{"formula": "LaHBrI", "sg": "P-3m1", "xc": "rev-vdW-DF2", "formation energy [eV atom⁻¹]": -1.70}
{"formula": "TiMoNiAl5", "sg": "Pmm2", "xc": "PET-OMat-S (machine-learned potential)", "formation energy [eV atom⁻¹]": -0.36}
{"formula": "Ba2NiP2", "sg": "I4/mmm", "xc": "HSE06", "remark": "doubtful: it includes the strain energy of another functional's geometry", "formation energy [eV atom⁻¹]": -0.86}
{"formula": "NbSeS", "sg": "P-3m1", "case": "P-3m1 atomic arrangement with 38% mixed pairs", "xc": "rev-vdW-DF2", "formation energy [eV atom⁻¹]": -1.02}
{"formula": "Ta4Re", "sg": "I4/m", "xc": "WC", "remark": "doubtful: it includes the strain energy of another functional's geometry", "formation energy [eV atom⁻¹]": -0.20}
{"formula": "SbGa3S4Te2", "sg": "Cm", "xc": "PET-MAD-S 1.6 (machine-learned potential)", "formation energy [eV atom⁻¹]": -0.51}
{"formula": "Ti2MoGe2Si4", "sg": "C222", "xc": "PET-OMat-S (machine-learned potential)", "formation energy [eV atom⁻¹]": -0.44}
{"formula": "PtNi3Ge4", "sg": "Pm", "xc": "r2SCAN", "formation energy [eV atom⁻¹]": -0.33}
{"formula": "Au2SnSb", "sg": "Imma", "xc": "PBEsol", "formation energy [eV atom⁻¹]": -0.10}
{"formula": "ordered AgSr0.5Ca0.5MgSiN3", "sg": "C2", "xc": "LDA", "remark": "doubtful: it includes the strain energy of another functional's geometry", "formation energy [eV atom⁻¹]": -1.13}
{"formula": "BaCu2O2", "sg": "I41/amd", "xc": "WC", "formation energy [eV atom⁻¹]": -1.41}
{"formula": "ZrRuSi", "sg": "P-62m", "xc": "HSE06", "formation energy [eV atom⁻¹]": -1.10}